Calculated properties

We ran DFT (PBEsol) on Cd4TeSe2S (space group P-42m) and found that its elastic Debye temperature is 181.7 K.
We ran PBE+rVV10L on fcc Co and found that its elastic Debye temperature is 512.9 K. When it is measured, the Debye temperature is 410 K (cubic).
We ran DFT (PBEsol) on GaBNP (space group P3m1) and found that its elastic Debye temperature is 752.1 K.
When Ga3Al3As5Sb (space group Cm) is calculated with MACE-MPA-0+D3(BJ) (machine-learned potential), the elastic Debye temperature is 308.2 K.
When In2GaAlO6 (space group Cm) is calculated with DFT (PBE), the elastic Debye temperature is 365.2 K.
We ran DFT (PBEsol) on SnSi7 (space group Amm2) and found that its elastic Debye temperature is 494.1 K.
When Mg3Cd3SeTe5 (space group P3m1) is calculated with DFT (PBEsol), the elastic Debye temperature is 169.2 K.
We ran PET-MAD-S 1.6 (machine-learned potential) on InScN2 (space group Pna21) and found that its elastic Debye temperature is 411.3 K.
When CdHgSe2 (space group R3m) is calculated with DFT (PBEsol), the elastic Debye temperature is 159.1 K.
When CdZn4S3Se2 (space group R3m) is calculated with DFT (PBEsol), the elastic Debye temperature is 283.8 K.
We ran GFN1-xTB (tight binding) on Ga2PAs (space group Pmn21) and found that its elastic Debye temperature is 316.2 K.
When Cd5HgS3Se3 (space group P3m1) is calculated with r2SCAN meta-GGA, the elastic Debye temperature is 187.6 K.
We ran DFT (PBE) on SnAlAsSe (space group P4/mmm) and found that its elastic Debye temperature is 301.8 K.
We ran DFT (PBEsol) on B1 PbTe and found that its elastic Debye temperature is 185.6 K. In the lab, it shows a Debye temperature of 127 K (NaCl type, 298 K, diffraction, X-ray Debye-Waller factors).
We ran SevenNet-0 (machine-learned potential) on MoSiO4 (space group Cmmm) and found that its elastic Debye temperature is 610.8 K.
When B2PAs (space group P-4m2) is calculated with GFN1-xTB (tight binding), the elastic Debye temperature is 786.7 K.
We ran r2SCAN meta-GGA on wurtzite GaP (space group P63mc) and found that its elastic Debye temperature is 444.7 K. Experimentally, GaP (zincblende, F-43m) has a Debye temperature of 456 K.
When Th2PO2I (space group P4mm) is calculated with DFT (PBEsol), the elastic Debye temperature is 264.8 K.
We ran DFT (PBE) on AgCu3OS (space group R3m) and found that its elastic Debye temperature is 159.0 K.
We ran GFN1-xTB (tight binding) on Ga5Al2NAs6 (space group Cm) (remark: doubtful) and found that its elastic Debye temperature is 277.1 K.
When B2Al4PAs5 (space group Cm) is calculated with MACE-MPA-0 (machine-learned potential), the elastic Debye temperature is 368.8 K.
We ran r2SCAN meta-GGA on AgO (space group P42/mmc) and found that its elastic Debye temperature is 150.7 K.
We ran DFT (PBEsol) on HfSiC2 (space group P63mc) and found that its elastic Debye temperature is 393.9 K.
We ran DFT (PBEsol) on HfGeO4 (space group C2/m) and found that its elastic Debye temperature is 318.1 K.